Calculated properties

When Ti<sub>2</sub>Hf<sub>3</sub>Se<sub>6</sub>Te<sub>4</sub> (space group P3m1, #156) is calculated with PBE+D3(BJ), the density of states N(E) averaged over approximately E<sub>F</sub> ± 0.4 eV is 0.293 states/eV per atom.

When ZrTi<sub>2</sub>HfN<sub>4</sub> (space group P3m1, #156) (at 4.5 GPa) is calculated with revTPSS, the density of states N(E) averaged over approximately E<sub>F</sub> ± 0.2 eV is 0.327 states/eV per atom.

We ran PET-OMAD-S (machine-learned potential) on GeSi5 (space group C2/m) (-2% uniaxial strain along [010]) and found that its ΔE vs. the undeformed cell is 3.520 meV/atom and its uniaxial stress (+ tensile, − compressive) is -2.749 GPa.

When GaInPt (space group F-43m, #216) is calculated with DFT (LDA), the enthalpy of formation is -0.46 eV atom⁻¹.

We ran GFN1-xTB (tight binding) on In2Al3P2As3 (space group R3m) (at 4 GPa) and found that its V/N is 22.2 Å3/atom.

When Cd<sub>2</sub>Pb<sub>8</sub>S<sub>5</sub>Te<sub>5</sub> (space group Cm, #8) is calculated with DFT-PBE (remark: doubtful), the hole eff. mass (directional harmonic avg.) is 0.555 mₑ.

We ran SevenNet-0+D3(BJ) (machine-learned potential) on VTi<sub>2</sub>HfO<sub>8</sub> (space group Cm, #8) and found that its V/N is 12.6 Å3/atom.

We ran DFT-PBEsol on In3Ga2AlN6 (space group P3m1) (+4.5% shear strain between [11-20] and [1-100]) and found that its ⟨d<sub>NN</sub>⟩ is 1.988 Å, its shortest N–neighbor distance in the first coordination shell is 1.868 Å and its largest N–ligand distance in the first coordination shell is 2.180 Å.

We ran rVV10 on B<sub>6</sub>N<sub>5</sub>P (space group R32, #155) and found that its calculated minimum vertical band gap is 1.947 eV.

We ran SevenNet-l3i5 (machine-learned potential) on Ni<sub>3</sub>Co<sub>2</sub>Si<sub>10</sub> (space group R-3m, #166) ((0001)-plane biaxial strain: +1.6%) and found that its ΔE vs. the undeformed cell is 3.895 meV/atom and its average in-plane normal stress (+ tensile, − compressive) is 3.000 GPa.

When BaCdF4 (space group R-3m) is calculated with rev-vdW-DF2 (remark: doubtful: it includes the strain energy of another functional's geometry), the enthalpy of formation is -3.07 eV atom⁻¹.

When a freestanding sheet of SnMo<sub>3</sub>Te<sub>8</sub> (biaxial strain ε<sub>∥</sub> = -1.2%) is calculated with PBE+D3(BJ), the ⟨d<sub>NN</sub>⟩ is 2.773 Å, the z<sub>max</sub> − z<sub>min</sub> of the atomic positions is 11.43 Å, the shortest Sn–neighbor distance in the first coordination shell is 2.840 Å and the largest Sn–ligand distance in the first coordination shell is 3.461 Å.